First-principles data

At the r²SCAN level, cubic TiIrCu4 (space group F-43m, #216) shows a density of 11.00 g/cm3, a mean nearest-neighbour distance of 2.497 Å, a lattice parameter a of 6.684 Å and a mean distance d_avg of the 16 nearest atoms from the Ir site of 2.801 Å.

At the PET-OMat-S+D3(BJ) (machine-learned potential) level, trigonal SnSi5C6 (space group P3m1, #156) (-1.6% biaxial strain in the (0001) plane) shows an energy relative to the unstrained structure of 9.269 meV atom⁻¹ and a mean in-plane stress σ_∥ (positive = tensile) of -8.490 GPa.

According to PBEsol, monoclinic MgRuPb2O6 (space group C2/m, #12) has a lowest optical-branch frequency at the BZ center (negative for an imaginary mode) of 54.09 cm-1.

At the PET-OMat-S+D3(BJ) (machine-learned potential) level, Ba2Er2O5 (space group C2/m) (+0.75% biaxial strain in the (010) plane) shows an energy relative to the unstrained structure of 0.739 meV atom⁻¹ and a mean in-plane stress σ_∥ (positive = tensile) of 0.890 GPa.

According to r2SCAN+SOC, MnP-type PtSi (+2% uniaxial strain along [001]) has a theoretical bandgap of 0.00 eV. Experimentally, unstrained PtSi (B31, Pnma) has a band gap of 0 eV (a metal, no gap).

At the PET-OMat-S+D3(BJ) (machine-learned potential) level, rhombohedral AgLaTe2 (space group R-3m, #166) shows an elastic constant C44 of 7.37 GPa, a ν (Hill average) of 0.382, a longitudinal sound velocity v_l (polycrystalline) of 3.052 km s⁻¹, a transverse elastic wave velocity in the polycrystal of 1.335 km s⁻¹ and a Debye characteristic temperature from elastic data of 144.1 K.

At the PET-MAD-S 1.6 (machine-learned potential) level, BaAsPN4 (space group Cc) shows an incompressibility of 106 GPa.

At the EAM (force field) level, orthorhombic TiFe2Co2Au (space group Imm2, #44) (+2% biaxial strain in the (001) plane) (remark: without LO-TO splitting) shows a maximum zone-center phonon frequency (no LO-TO splitting) of 404 cm-1.

According to vdW-DF2, tetragonal TiPtAg (space group P4/nmm, #129) has a volume per atom of 18.2 Å^3/atom.

At the r²SCAN level, Zr3IrAu2Zn3 (space group P-62m) shows a resistivity ρ at 300 K of 52.2 μΩ cm.

At the CHGNet 0.3.0 (machine-learned potential) level, tetragonal SrCu2O2 (space group I4_1/amd, #141) (+0.8% uniaxial strain along [110]) shows an energy relative to the unstrained structure of 0.152 meV atom⁻¹ and a uniaxial stress (+ tensile, − compressive) of 0.381 GPa.

At the LDA level, Br2ICl (space group C2/m) shows an electron effective mass m* of 1.19 m_0.